Calculations on fragmentation of a free RhF molecule into the Rh⁻ anion and atomic fluorine upon electron capture with ωB97M-V//ωB97X-D3(BJ) (remark: not checked against measurements; unsure, as CCSD(T) disagrees; an atom's spin-orbit lowering may be too small) yield a thermodynamic threshold energy at 0 K of 3.23 eV.
Calculations on MoO2Cl2 adsorbed on a full inhibitor layer of 3-hexyne (bound by hexyne + H* → C6H11*; 2.7 per nm²) on amorphous TiO2 with 4.1 OH per nm² (1.46 nm² cell) with transition-state theory on rev-vdW-DF2//r²SCAN+rVV10 (remark: not checked against measurements; one patch of a glass that a learned potential made; with estimated vibrations) yield a log10 k_des (k_des in s⁻¹) for desorption of the intact molecule at 250 °C of 12.3.
With r²SCAN+rVV10, we obtain for a free-standing (001) slab of polar orthorhombic (Pca21) HfO2 with 6 cation layers (P along [001], 1×2 supercell, 2 each of OH⁻ on the (+) polar surface and H⁺ on the (−) polar surface, Hf-site doping with 2 Lu plus 1 O vacancy per 52 Å² supercell, Lu in cation layer 1 counted from the (−) surface) (remark: this method missed its lab check) a segregation energy from the film's middle (negative if favorable) of -0.183 eV per Lu.
With HSE06, we obtain for an adatom of Ti on the Se face of free-standing Janus 2H-MoSSe monolayer (remark: the same atoms are lower as another defect; not checked against measurements) a binding energy of the free neutral atom to the sheet (positive if bound) of 1.19 eV.
With ωB97X-D3(BJ), we obtain for the gas-phase abstraction MoF5 + H → MoF4 + HF a reaction entropy ΔSr (298 K, 1 bar) of 39.7 J/(mol K) and a zero-point vibrational energy contribution to the heat of reaction of 15.2 kJ mol⁻¹.
Calculations on gaseous Al(iBu)2⁻ (singlet, anion of: diisobutylaluminium) with ωB97X-D3(BJ) yield a Hirshfeld charge of the aluminum atom of -0.13 e and a Hirshfeld charge on each isobutyl ligand of -0.44 e.
With ωB97M-V without VV10//ωB97X-D3(BJ), we obtain for gaseous Ti(OEt)3 (name: triethoxotitanium) (remark: not checked against measurements) an isotropic static electronic polarizability of 19.4 Å³.
With HSE06, we obtain for oxygen vacancy in 1:3:2 amorphous In-Ga-Zn oxide (In:Ga:Zn cation ratio) (mean across samples, EF at CBM, reservoir ½O2) (remark: a learned potential made the glass; not checked against measurements) an E_form,min + E_mig (long-range), charge +2 of 4.41 eV.
Calculations on the gas-phase dissociation GeMe2Br2 → GeMe2Br + Br with r²SCAN-D4//ωB97X-D3(BJ) (remark: not checked against measurements) yield a bond dissociation energy (BDE) at 0 K of 3.60 eV.
Calculations on the aqueous cleavage of the Si-O bond of Si(OH)3-OCH3 (a cluster model of deposited SiO2) by F⁻ (1 M etchant, 3 more waters treated explicitly, associative channel) with DLPNO-CCSD(T)/CBS//B3LYP-D4 plus ωB97M-V/SMD solvation (remark: this method missed its lab check; the change with temperature is unreliable) yield a common logarithm of the transition-state theory (TST) rate per bond per second in 1 molar etchant at 80 °C of 0.0.
With detailed balance with unit sticking on rev-vdW-DF2, we obtain for surface-bound MoOBr on silicon-terminated Mo3Si(110) (remark: this method missed its lab check on binding energies) a base-10 logarithm of the desorption rate constant in s⁻¹ at 200 °C of -36.7, a base-10 logarithm of the desorption rate constant in s⁻¹ at 300 °C of -27.1 and a base-10 logarithm of the desorption rate constant in s⁻¹ at 400 °C of -20.3.
Calculations on a Zn atom (bonded to 4 O; 2.10 Å from the defect) at an O vacancy (charge +2; the missing O was bonded to 1 In, 2 Ga and 1 Zn; nearest metals Ga at 1.9 Å, Ga at 2.0 Å, Zn at 2.1 Å, In at 2.5 Å and Zn at 3.7 Å) in low-density a-InGaZnO4 (ρ = 5.24 g/cm³) with HSE06 on r²SCAN geometries (remark: such values missed their lab check; a learned potential made the glass; includes a lasting rearrangement of the glass; the sign means little, as η is near 1) yield a ⁶⁷Zn quadrupolar coupling constant C_Q of -27.2 MHz.